- beta-Ga2O3 in C2/m, #12, complex of Ga-site Li and Ga-site Fe, charge -1, spin 2, on the Ga site with 4 O at a mean 1.84 Å and the Ga site with 6 O at a mean 2.00 Å, about C1 symmetry: PBEsol on HSE06 geometries total iron spin population 3.12 electrons, total gallium spin population 0.05 electrons, total lithium spin population 0.01 electrons, total oxygen spin population 0.82 electrons
- clean Co(0001) surface, surface Co atom (bonded to H and 9 Co, and to Si of the adsorbate; 0.1 Å above the adsorbate-free surface's top heavy atom; one of 4 alike) beside intact adsorbed Si2H6, at a coverage of 1.19/nm²: r2SCAN ΔSCF on r2SCAN+rVV10 geometries (remark: its lab check passed, but had no case like this; partly dissociated, with a bond stretched by over 18%; its calibration, in a metal, may not carry over; at best metastable, as a reacted form is lower; about the mean of a spin-split line) Co 2p3/2 BE (vs. E_F, one-point calibration to experiment) 778.46 eV